First-principles data

Q: What does r²SCAN with a full core hole give for an O atom (neighbours Ga at 1.86 Å (which has 4 O), Ga at 1.89 Å (4 O), Zn at 1.96 Å (4 O); 3.16 Å from the defect) at an O vacancy (charge +2; the missing O was bonded to 2 Ga and 1 Zn; nearest metals Zn at 2.7 Å, Ga at 2.7 Å, Ga at 3.1 Å, Zn at 3.7 Å and Ga at 3.8 Å) in amorphous ternary oxide containing gallium and zinc in a mole ratio of 1 to 1 (spectral broadening 1 eV, measured ZnO peak used as the energy calibration standard) (remark: not checked against measurements; a learned potential made the glass)?
A: The absolute height of the 1st of 4 peaks in the oxygen K-edge absorption spectrum is 1.14 Mb, the O K-edge XAS intensity at the top of peak 2 of 4 (as a cross section) is 1.01 Mb, the O K-edge XANES intensity at the top of peak 3 of 4 (as a cross section) is 0.47 Mb and the peak absorption cross section σ_peak at the oxygen K edge (4th peak out of 4) is 0.43 Mb.